PBEsol predicts that the neutral nitrogen interstitial in Fe7Pt (Im-3m, cubic) (32-atom cell) has an average DOS within approximately ±0.4 eV of the Fermi level of 0.843 states/eV per atom, a spin polarisation of the electronic states near the Fermi level of -18.41 %, a total magnetization of the cell of 71.56 μB and a maximum site-projected spin moment of 2.643 μB.

HSE06 predicts that Sc3Co2RhPt6 (C2/m, monoclinic) has a net magnetization of 0.42 Bohr magnetons per atom.

HSE06 gives a (010) slab of Y6AsSe5 (C2/m, monoclinic) (12.1 Å film) a calculated band gap of 0.00 eV.

mBEEF predicts that strontium orthosilicate (Fddd, orthorhombic) has a calculated band gap of 4.93 eV.

PET-OMat-S (machine-learned potential) gives a (001) slab of Tl2Pd3Se4 (Fmmm, orthorhombic) (12.0 Å film) a surface energy σ of 0.04 J/m2.

TM gives a (001) slab of K2MgGeSe4 (I-42m, tetragonal) (10.0 Å film) an E_vac − E_CBM of 4.64 eV.

LDA gives the (110) surface of zinc-blende BP (F-43m) (19.2 Å film) (remark: doubtful: it includes the strain energy of another functional's geometry) a surface energy σ of 2.35 J/m2.

SevenNet-0 (machine-learned potential) gives Ca2MgInO (P4/mmm, tetragonal) (remark: doubtful: it relaxed to a cell whose proportions differ from the given one's by over 8%) a Hill shear modulus of 32.74 GPa, a Young's modulus E in the Hill approximation of 83.41 GPa, a maximum zone-centre vibrational frequency of the computational cell of 252.7 cm-1, a ΔH_mix relative to Ca3InO (Pm-3m) and Mg3InO (Pm-3m) of -5.880 meV atom⁻¹, a Poisson's ratio (Voigt–Reuss–Hill average) of 0.274 and a polycrystalline longitudinal sound velocity of 5.315 km/s.